Pt2SnO6 (C2/m), at T = 600 K
functional: r2SCAN+rVV10
κL along a in a single 100 nm grain: 11 W/(m·K)
κL along b in a single 100 nm grain: 30 W/(m·K)
grain-interior phonon thermal conductivity parallel to c at 100 nm grain size: 8.9 W/(m·K)

SrZrWO6 (P-31c), at 300 K
functional: r2SCAN
κL along a in a single 100 nm grain: 3.0 W/(m·K)
κL along b in a single 100 nm grain: 3.0 W/(m·K)
grain-interior phonon thermal conductivity parallel to c at 100 nm grain size: 1.7 W/(m·K)